Calculated properties

the gas-phase reaction [ZnH(vinyl)]2 → 2 ZnH(vinyl) by a collision-limit estimate on r2SCAN-D4//PBE0-D3(BJ) (remark: not checked against measurements) => log10 of the upper limit to the high-pressure-limit rate constant (s⁻¹) at 200 °C 12.4
gas-phase reaction In(Me-amd)3 → In(Me-amd)2 + Me-amd, Me-amd: N,N'-dimethylacetamidinato by a collision-limit estimate on r2SCAN-D4//PBE0-D3(BJ) (remark: not checked against measurements) => log10 of the upper limit to the high-pressure-limit rate constant (s⁻¹) at 200 °C -12.8, log10 of the upper limit to the high-pressure-limit rate constant (s⁻¹) at 300 °C -7.0, log10 of the upper limit to the high-pressure-limit rate constant (s⁻¹) at 400 °C -2.9
gas-phase reaction Pt(MeCp)Me3 → PtMe3 + MeCp by a collision-limit estimate on ωB97M(2)//PBE0-D3(BJ) (remark: not checked against measurements; far from the other functionals) => log10 of the upper limit to the high-pressure-limit rate constant (s⁻¹) at 200 °C -16.6, log10 of the upper limit to the high-pressure-limit rate constant (s⁻¹) at 300 °C -10.0, log10 of the upper limit to the high-pressure-limit rate constant (s⁻¹) at 400 °C -5.4
gas-phase reaction GaCl3(NMe3) → GaCl3 + NMe3 by a collision-limit estimate on PBE0-D3(BJ) (remark: not checked against measurements) => log10 of the upper limit to the high-pressure-limit rate constant (s⁻¹) at 200 °C 1.6, log10 of the upper limit to the high-pressure-limit rate constant (s⁻¹) at 300 °C 4.6, log10 of the upper limit to the high-pressure-limit rate constant (s⁻¹) at 400 °C 6.6
gas-phase reaction TeMe(OtBu) → TeMe + OtBu by a collision-limit estimate on ωB97M(2)//PBE0-D3(BJ) (remark: not checked against measurements; spin-orbit coupling is treated only roughly) => log10 of the upper limit to the high-pressure-limit rate constant (s⁻¹) at 200 °C -6.2, log10 of the upper limit to the high-pressure-limit rate constant (s⁻¹) at 300 °C -1.9, log10 of the upper limit to the high-pressure-limit rate constant (s⁻¹) at 400 °C 1.2
gas-phase reaction FeI2 → FeI + I by a collision-limit estimate on CCSD(T)//PBE0-D3(BJ) (remark: not checked against measurements; a ground state's spin is unsure; a large T1 diagnostic) => log10 of the upper limit to the high-pressure-limit rate constant (s⁻¹) at 200 °C -22.9, log10 of the upper limit to the high-pressure-limit rate constant (s⁻¹) at 300 °C -16.1, log10 of the upper limit to the high-pressure-limit rate constant (s⁻¹) at 400 °C -11.2
gas-phase reaction Ta(CF3)F4 → Ta(CF3)F3 + F by a collision-limit estimate on ωB97M-V//PBE0-D3(BJ) (remark: not checked against measurements) => log10 of the upper limit to the high-pressure-limit rate constant (s⁻¹) at 200 °C -45.1, log10 of the upper limit to the high-pressure-limit rate constant (s⁻¹) at 300 °C -34.2, log10 of the upper limit to the high-pressure-limit rate constant (s⁻¹) at 400 °C -26.5
gas-phase reaction MoCl5(OH) → MoCl5 + OH by a collision-limit estimate on ωB97M-V//PBE0-D3(BJ) (remark: not checked against measurements) => log10 of the upper limit to the high-pressure-limit rate constant (s⁻¹) at 200 °C -0.7, log10 of the upper limit to the high-pressure-limit rate constant (s⁻¹) at 300 °C 2.5, log10 of the upper limit to the high-pressure-limit rate constant (s⁻¹) at 400 °C 4.7
gas-phase reaction SiF4(NMe3) → SiF4 + NMe3 by a collision-limit estimate on ωB97M-V//PBE0-D3(BJ) (remark: not checked against measurements) => log10 of the upper limit to the high-pressure-limit rate constant (s⁻¹) at 200 °C 12.7
gas-phase reaction BiMe2 → BiMe + Me by a collision-limit estimate on CCSD(T)//PBE0-D3(BJ) (remark: not checked against measurements) => log10 of the upper limit to the high-pressure-limit rate constant (s⁻¹) at 200 °C -1.0, log10 of the upper limit to the high-pressure-limit rate constant (s⁻¹) at 300 °C 2.1, log10 of the upper limit to the high-pressure-limit rate constant (s⁻¹) at 400 °C 4.4
the gas-phase reaction Ge(OAc)2 → Ge(OAc) + OAc by a collision-limit estimate on ωB97M(2)//PBE0-D3(BJ) (remark: not checked against measurements) => log10 of the upper limit to the high-pressure-limit rate constant (s⁻¹) at 200 °C -25.7, log10 of the upper limit to the high-pressure-limit rate constant (s⁻¹) at 300 °C -17.8, log10 of the upper limit to the high-pressure-limit rate constant (s⁻¹) at 400 °C -12.3
gas-phase reaction SnMe3(NSi2H6) → SnMe3 + NSi2H6, NSi2H6: disilylamido by a collision-limit estimate on PBE0-D3(BJ) (remark: not checked against measurements) => log10 of the upper limit to the high-pressure-limit rate constant (s⁻¹) at 200 °C -19.6, log10 of the upper limit to the high-pressure-limit rate constant (s⁻¹) at 300 °C -12.8, log10 of the upper limit to the high-pressure-limit rate constant (s⁻¹) at 400 °C -8.0
gas-phase reaction Ge(OEt)2 → Ge(OEt) + OEt by a collision-limit estimate on ωB97M-V//PBE0-D3(BJ) (remark: not checked against measurements) => log10 of the upper limit to the high-pressure-limit rate constant (s⁻¹) at 200 °C -22.1, log10 of the upper limit to the high-pressure-limit rate constant (s⁻¹) at 300 °C -14.7, log10 of the upper limit to the high-pressure-limit rate constant (s⁻¹) at 400 °C -9.5
gas-phase reaction ScCl2(OiPr) → ScCl2 + OiPr by a collision-limit estimate on PBE0-D3(BJ) (remark: not checked against measurements) => log10 of the upper limit to the high-pressure-limit rate constant (s⁻¹) at 200 °C -34.4, log10 of the upper limit to the high-pressure-limit rate constant (s⁻¹) at 300 °C -25.1, log10 of the upper limit to the high-pressure-limit rate constant (s⁻¹) at 400 °C -18.6
gas-phase reaction Hf(NMe2)(OMe)3 → Hf(NMe2)(OMe)2 + OMe by a collision-limit estimate on PBE0-D3(BJ) (remark: not checked against measurements) => log10 of the upper limit to the high-pressure-limit rate constant (s⁻¹) at 200 °C -32.4, log10 of the upper limit to the high-pressure-limit rate constant (s⁻¹) at 300 °C -23.5, log10 of the upper limit to the high-pressure-limit rate constant (s⁻¹) at 400 °C -17.2
the gas-phase reaction P(tBu)3 → P(tBu)2 + tBu by a collision-limit estimate on CCSD(T)//PBE0-D3(BJ) (remark: not checked against measurements) => log10 of the upper limit to the high-pressure-limit rate constant (s⁻¹) at 200 °C -3.4, log10 of the upper limit to the high-pressure-limit rate constant (s⁻¹) at 300 °C 0.9, log10 of the upper limit to the high-pressure-limit rate constant (s⁻¹) at 400 °C 4.0
gas-phase reaction Zn(iPr-fmd)2 → Zn(iPr-fmd) + iPr-fmd, iPr-fmd: N,N'-diisopropylformamidinato by a collision-limit estimate on ωB97M-V//PBE0-D3(BJ) (remark: not checked against measurements) => log10 of the upper limit to the high-pressure-limit rate constant (s⁻¹) at 200 °C -19.6, log10 of the upper limit to the high-pressure-limit rate constant (s⁻¹) at 300 °C -12.4, log10 of the upper limit to the high-pressure-limit rate constant (s⁻¹) at 400 °C -7.4
the gas-phase reaction Ni(EtCp)2 → Ni(EtCp) + EtCp by a collision-limit estimate on PBE0-D3(BJ) (remark: not checked against measurements) => log10 of the upper limit to the high-pressure-limit rate constant (s⁻¹) at 200 °C -17.2, log10 of the upper limit to the high-pressure-limit rate constant (s⁻¹) at 300 °C -10.6, log10 of the upper limit to the high-pressure-limit rate constant (s⁻¹) at 400 °C -6.0
gas-phase reaction [Sc(OEt)3]2 → 2 Sc(OEt)3 by a collision-limit estimate on ωB97M-V//PBE0-D3(BJ) (remark: not checked against measurements) => log10 of the upper limit to the high-pressure-limit rate constant (s⁻¹) at 200 °C -6.6, log10 of the upper limit to the high-pressure-limit rate constant (s⁻¹) at 300 °C -1.3, log10 of the upper limit to the high-pressure-limit rate constant (s⁻¹) at 400 °C 2.3
gas-phase reaction GaCl → Ga + Cl by a collision-limit estimate on ωB97M(2)//PBE0-D3(BJ) (remark: not checked against measurements) => log10 of the upper limit to the high-pressure-limit rate constant (s⁻¹) at 200 °C -36.0, log10 of the upper limit to the high-pressure-limit rate constant (s⁻¹) at 300 °C -27.1, log10 of the upper limit to the high-pressure-limit rate constant (s⁻¹) at 400 °C -20.9
the gas-phase reaction [GaH2(OiPr)]2 → 2 GaH2(OiPr) by a collision-limit estimate on r2SCAN-D4//PBE0-D3(BJ) (remark: not checked against measurements) => log10 of the upper limit to the high-pressure-limit rate constant (s⁻¹) at 200 °C -1.0, log10 of the upper limit to the high-pressure-limit rate constant (s⁻¹) at 300 °C 2.8, log10 of the upper limit to the high-pressure-limit rate constant (s⁻¹) at 400 °C 5.4
gas-phase reaction Al(OAc)3 → Al(OAc)2 + OAc by a collision-limit estimate on PBE0-D3(BJ) (remark: not checked against measurements) => log10 of the upper limit to the high-pressure-limit rate constant (s⁻¹) at 200 °C -40.6, log10 of the upper limit to the high-pressure-limit rate constant (s⁻¹) at 300 °C -30.0, log10 of the upper limit to the high-pressure-limit rate constant (s⁻¹) at 400 °C -22.5
gas-phase reaction InH2(NMe2) → InH2 + NMe2 by a collision-limit estimate on r2SCAN-D4//PBE0-D3(BJ) (remark: not checked against measurements) => log10 of the upper limit to the high-pressure-limit rate constant (s⁻¹) at 200 °C -8.0, log10 of the upper limit to the high-pressure-limit rate constant (s⁻¹) at 300 °C -3.4, log10 of the upper limit to the high-pressure-limit rate constant (s⁻¹) at 400 °C -0.2
gas-phase reaction [YCl3]2 → 2 YCl3 by a collision-limit estimate on ωB97M(2)//PBE0-D3(BJ) (remark: not checked against measurements) => log10 of the upper limit to the high-pressure-limit rate constant (s⁻¹) at 200 °C -5.3, log10 of the upper limit to the high-pressure-limit rate constant (s⁻¹) at 300 °C -1.2, log10 of the upper limit to the high-pressure-limit rate constant (s⁻¹) at 400 °C 1.8
gas-phase reaction Cu(thd) → Cu + thd, thd: 2,2,6,6-tetramethyl-3,5-heptanedionato by a collision-limit estimate on r2SCAN-D4//PBE0-D3(BJ) (remark: not checked against measurements) => log10 of the upper limit to the high-pressure-limit rate constant (s⁻¹) at 200 °C -19.9, log10 of the upper limit to the high-pressure-limit rate constant (s⁻¹) at 300 °C -13.2, log10 of the upper limit to the high-pressure-limit rate constant (s⁻¹) at 400 °C -8.5
gas-phase reaction BiH2(OEt) → BiH2 + OEt by a collision-limit estimate on r2SCAN-D4//PBE0-D3(BJ) (remark: not checked against measurements) => log10 of the upper limit to the high-pressure-limit rate constant (s⁻¹) at 200 °C -4.6, log10 of the upper limit to the high-pressure-limit rate constant (s⁻¹) at 300 °C -0.5, log10 of the upper limit to the high-pressure-limit rate constant (s⁻¹) at 400 °C 2.4
gas-phase reaction TaI5 → TaI4 + I by a collision-limit estimate on ωB97M-V//PBE0-D3(BJ) (remark: not checked against measurements; unsure, as CCSD(T) disagrees) => log10 of the upper limit to the high-pressure-limit rate constant (s⁻¹) at 200 °C 0.5, log10 of the upper limit to the high-pressure-limit rate constant (s⁻¹) at 300 °C 3.4, log10 of the upper limit to the high-pressure-limit rate constant (s⁻¹) at 400 °C 5.4
gas-phase reaction [V(OH)4]2 → 2 V(OH)4 by a collision-limit estimate on ωB97M-V//PBE0-D3(BJ) (remark: not checked against measurements; a ground state's spin is unsure; at the collision or kT/h limit) => log10 of the upper limit to the high-pressure-limit rate constant (s⁻¹) at 400 °C 13.1
gas-phase reaction GeH4 → GeH3 + H by a collision-limit estimate on ωB97M-V//PBE0-D3(BJ) (remark: not checked against measurements) => log10 of the upper limit to the high-pressure-limit rate constant (s⁻¹) at 200 °C -21.4, log10 of the upper limit to the high-pressure-limit rate constant (s⁻¹) at 300 °C -14.7, log10 of the upper limit to the high-pressure-limit rate constant (s⁻¹) at 400 °C -9.9
gas-phase reaction GeF → Ge + F by a collision-limit estimate on r2SCAN-D4//PBE0-D3(BJ) (remark: not checked against measurements) => log10 of the upper limit to the high-pressure-limit rate constant (s⁻¹) at 200 °C -41.7, log10 of the upper limit to the high-pressure-limit rate constant (s⁻¹) at 300 °C -31.8, log10 of the upper limit to the high-pressure-limit rate constant (s⁻¹) at 400 °C -24.8
gas-phase reaction SnH3(OEt) → SnH2(OEt) + H by a collision-limit estimate on ωB97M-V//PBE0-D3(BJ) (remark: not checked against measurements) => log10 of the upper limit to the high-pressure-limit rate constant (s⁻¹) at 200 °C -17.2, log10 of the upper limit to the high-pressure-limit rate constant (s⁻¹) at 300 °C -11.2, log10 of the upper limit to the high-pressure-limit rate constant (s⁻¹) at 400 °C -7.0
gas-phase reaction NiMe2(cod) → NiMe(cod) + Me, cod: 1,5-cyclooctadiene by a collision-limit estimate on ωB97M-V//PBE0-D3(BJ) (remark: not checked against measurements; unsure, as CCSD(T) disagrees) => log10 of the upper limit to the high-pressure-limit rate constant (s⁻¹) at 200 °C 0.5, log10 of the upper limit to the high-pressure-limit rate constant (s⁻¹) at 300 °C 3.8, log10 of the upper limit to the high-pressure-limit rate constant (s⁻¹) at 400 °C 6.0